First-principles data

| Crystal | Case | Functional | Remark | Result |
|---|---|---|---|---|
| Si0.5Ge0.5(100)-p(2×2) (clean, asymmetric-dimer model) | surface Si atom (bonded to 3 Ge, and to N of the adsorbate; 0.3 Å below the adsorbate-free surface's top heavy atom) beside intact adsorbed SiMe3(NHSiMe3), adsorbed at an areal density of 0.82/nm² | HSE06 ΔSCF on r2SCAN+rVV10 geometries | its lab check passed, but had no case like this; one random arrangement of the alloy | binding energy Eb of the silicon 2p3/2 level with respect to the vacuum level of the surface without adsorbates (calibrated to one measured line) 105.06 eV; ΔBE(Si 2p3/2) vs. the substrate peak 0.83 eV |
| α-cristobalite SiO2(101) slab with a surface F density of 4.9 atoms/nm² | surface Si atom (bonded to 3 O and F, and to N of the adsorbate; 1.5 Å below the adsorbate-free surface's top heavy atom) beside intact adsorbed Zr(NMe2)4, adsorbed at an areal density of 0.61/nm² | PBEsol ΔSCF on r2SCAN+rVV10 geometries | its lab check passed, but had no case like this; at best metastable, as a reacted form is lower | binding energy Eb of the silicon 2p3/2 level with respect to the vacuum level of the surface without adsorbates (calibrated to one measured line) 109.04 eV; ΔBE(Si 2p3/2) vs. the substrate peak -0.46 eV |
| (0001)-oriented β-Si3N4 with 6.0 F per nm² and 6.0 NH per nm² | surface Si atom (bonded to F and 2 N, and to O of the adsorbate; 1.1 Å below the adsorbate-free surface's top heavy atom) beside adsorbed atomic O, adsorbed at an areal density of 0.67/nm² | PBEsol ΔSCF on r2SCAN+rVV10 geometries | its lab check passed, but had no case like this; a bond of the surface opens | binding energy Eb of the silicon 2p3/2 level with respect to the vacuum level of the surface without adsorbates (calibrated to one measured line) 107.50 eV; ΔBE(Si 2p3/2) vs. the substrate peak 0.87 eV |
| dimerized Si(100) (2×1) with a monolayer of F, one on each dimer atom | Si atom (in SiH4, which has no bond to the surface; bonded to 4 H) of reacted Si2H6 (split into H4Si (with no bond to the surface) and FH2Si (with F from the slab, on Si)), adsorbed at an areal density of 0.85/nm² | r2SCAN ΔSCF on r2SCAN+rVV10 geometries | its lab check passed, but had no case like this; other products may be lower | binding energy Eb of the silicon 2p3/2 level with respect to the vacuum level of the surface without adsorbates (calibrated to one measured line) 106.53 eV; ΔBE(Si 2p3/2) vs. the substrate peak 0.98 eV; Si 2p3/2 BE shift from the substrate line (initial-state part only) -1.17 eV; final-state (screening) contribution to the Si 2p3/2 binding energy shift from the substrate line 2.15 eV |